## lone molybdenum adatom at a close-packed step on Mo(110) whose edge has magnesium in every second site
transition-state theory on r²SCAN+rVV10 results
remark: this method missed its lab check on barriers; the adatom is metastable, as it's lower once it enters or rearranges the surface; the slab's magnetism may be an artefact; the added element's arrangement is assumed
intralayer hop rate per path on the terrace, 25 °C: 79 s⁻¹
intralayer hop rate per path on the terrace, 100 °C: 9600 s⁻¹
intralayer hop rate per path on the terrace, 250 °C: 2.3e+06 s⁻¹
intralayer hop rate per path on the terrace, 400 °C: 4.8e+07 s⁻¹